Simulation summary

CuAu-ordered GaSb₀.₅As₀.₅; PBE0; calculated band gap 1.15 eV [experiment: GaSb0.5As0.5 (alloy, F-43m): band gap = 0.81 eV]
ordered InSe₀.₅S₀.₅ (space group P-6m2), (0001) in-plane biaxial strain of +0.75%; PBE0@PBE; calculated band gap 1.70 eV
K2PO3F (space group Pnma), +2.4% uniaxial strain along [100], other dimensions held; HSE06@PBE; calculated band gap 6.35 eV
rock-salt titanium monocarbide, at 2.5 gigapascals; DFT (PBE); calculated band gap 0.00 eV